DFT results

Calculations on Cl6HfNi in #163 (T = 600 K) with r²SCAN+U+rVV10 yield a median mean free path (MFP) of heat-conducting phonons of 11 nm, a median speed of heat-carrying phonons of 1.9 km/s and a median relaxation time of heat-carrying phonons of 5.1 ps.
Calculations on ClGdO4S in #14 (T = 300 K) with r²SCAN yield a median mean free path (MFP) of heat-conducting phonons of 6.0 nm, a median speed of heat-carrying phonons of 2.1 km/s and a median relaxation time of heat-carrying phonons of 2.3 ps.
Calculations on MoO7TeZn2 in #4 (T = 300 K) with r²SCAN yield a median mean free path (MFP) of heat-conducting phonons of 16 nm, a median speed of heat-carrying phonons of 2.1 km/s and a median relaxation time of heat-carrying phonons of 6.4 ps.
With r²SCAN+U, we obtain for CaZnCo2F8 in Cmmm (at 300 K) a median mean free path (MFP) of heat-conducting phonons of 7.8 nm, a median speed of heat-carrying phonons of 2.8 km/s and a median relaxation time of heat-carrying phonons of 2.6 ps.
With r²SCAN+rVV10, we obtain for Cs2Te5 in Cmcm (at 300 K) a median mean free path (MFP) of heat-conducting phonons of 9.7 nm, a median speed of heat-carrying phonons of 1.2 km/s and a median relaxation time of heat-carrying phonons of 6.7 ps.
Calculations on Ba5Ir2O9 in #150 (T = 600 K) with r²SCAN yield a median mean free path (MFP) of heat-conducting phonons of 10 nm, a median speed of heat-carrying phonons of 2.0 km/s and a median relaxation time of heat-carrying phonons of 5.4 ps.
Calculations on B2 VRu in Pm-3m (at 600 K) with r²SCAN yield a median mean free path (MFP) of heat-conducting phonons of 4.8 nm, a median speed of heat-carrying phonons of 2.4 km/s and a median relaxation time of heat-carrying phonons of 2.1 ps.
With r²SCAN+rVV10, we obtain for I6K2Tc in #14 (T = 300 K) a median mean free path (MFP) of heat-conducting phonons of 9.7 nm, a median speed of heat-carrying phonons of 1.1 km/s and a median relaxation time of heat-carrying phonons of 8.0 ps.
With r²SCAN+rVV10, we obtain for BaCa2Te3 in #164 (T = 600 K) a median mean free path (MFP) of heat-conducting phonons of 12 nm, a median speed of heat-carrying phonons of 1.8 km/s and a median relaxation time of heat-carrying phonons of 6.5 ps.
Calculations on O4Sn3 in #135 (T = 300 K) with r²SCAN yield a median mean free path (MFP) of heat-conducting phonons of 88 nm, a median speed of heat-carrying phonons of 2.3 km/s and a median relaxation time of heat-carrying phonons of 33 ps.
With r²SCAN, we obtain for As6Ba2Cu7O24 in #2 (T = 600 K) a median mean free path (MFP) of heat-conducting phonons of 13 nm, a median speed of heat-carrying phonons of 2.5 km/s and a median relaxation time of heat-carrying phonons of 5.2 ps.
With r²SCAN, we obtain for GdCuO3 in Pnma (at 300 K) a median mean free path (MFP) of heat-conducting phonons of 48 nm, a median speed of heat-carrying phonons of 2.7 km/s and a median relaxation time of heat-carrying phonons of 17 ps.
With r²SCAN+U, we obtain for HfMnO6Sr2 in #87 (T = 600 K) a median mean free path (MFP) of heat-conducting phonons of 1.2 nm, a median speed of heat-carrying phonons of 2.6 km/s and a median relaxation time of heat-carrying phonons of 0.49 ps.
Calculations on Ca4BiAsO in I4mm (at 300 K) with r²SCAN yield a median mean free path (MFP) of heat-conducting phonons of 36 nm, a median speed of heat-carrying phonons of 2.4 km/s and a median relaxation time of heat-carrying phonons of 14 ps.
With r²SCAN, we obtain for Cu3S2Se2V in #35 (T = 600 K) a median mean free path (MFP) of heat-conducting phonons of 50 nm, a median speed of heat-carrying phonons of 2.1 km/s and a median relaxation time of heat-carrying phonons of 20 ps.
With r²SCAN, we obtain for AgBO2 in #122 (T = 600 K) a median mean free path (MFP) of heat-conducting phonons of 2.5 nm, a median speed of heat-carrying phonons of 3.3 km/s and a median relaxation time of heat-carrying phonons of 1.8 ps.
With r²SCAN+rVV10, we obtain for Bi2CaCs2Eu in #115 (T = 300 K) a median mean free path (MFP) of heat-conducting phonons of 26 nm, a median speed of heat-carrying phonons of 1.3 km/s and a median relaxation time of heat-carrying phonons of 19 ps.
Calculations on B2 NiAl in Pm-3m (at 300 K) with r²SCAN yield a median mean free path (MFP) of heat-conducting phonons of 41 nm, a median speed of heat-carrying phonons of 3.8 km/s and a median relaxation time of heat-carrying phonons of 11 ps.
With r²SCAN, we obtain for CaMg5S6 in #12 (T = 300 K) a median mean free path (MFP) of heat-conducting phonons of 22 nm, a median speed of heat-carrying phonons of 3.8 km/s and a median relaxation time of heat-carrying phonons of 4.8 ps.
Calculations on AgO3Ta in #62 (T = 300 K) with r²SCAN yield a median mean free path (MFP) of heat-conducting phonons of 3.1 nm, a median speed of heat-carrying phonons of 3.0 km/s and a median relaxation time of heat-carrying phonons of 1.0 ps.
Calculations on BiNi2O6Sc in #146 (T = 600 K) with r²SCAN+U yield a median mean free path (MFP) of heat-conducting phonons of 44 nm, a median speed of heat-carrying phonons of 3.1 km/s and a median relaxation time of heat-carrying phonons of 12 ps.
With r²SCAN+rVV10, we obtain for LaSeF in Pnma (at 300 K) a median mean free path (MFP) of heat-conducting phonons of 25 nm, a median speed of heat-carrying phonons of 2.0 km/s and a median relaxation time of heat-carrying phonons of 12 ps.
With r²SCAN, we obtain for NiSi2 in #225 (T = 600 K) a median mean free path (MFP) of heat-conducting phonons of 13 nm, a median speed of heat-carrying phonons of 3.9 km/s and a median relaxation time of heat-carrying phonons of 3.0 ps.
With r²SCAN+U, we obtain for monoclinic FeAsO4 in P21/c (at 600 K) a median mean free path (MFP) of heat-conducting phonons of 12 nm, a median speed of heat-carrying phonons of 2.8 km/s and a median relaxation time of heat-carrying phonons of 3.6 ps.